First-principles data

clean W(110), surface W atom (bonded to 10 W, and to C and Zn of the adsorbate; 0.2 Å above the adsorbate-free surface's top heavy atom) beside intact adsorbed ZnEt2, coverage 0.88 per nm²; r²SCAN+rVV10 (remark: at best metastable, as a reacted form is lower); minimum W–W bond length 2.75 Å; max. W-W bond distance 3.24 Å; surface–adsorbate W–C bond length 2.34 Å; surface–adsorbate W–Zn bond length 2.61 Å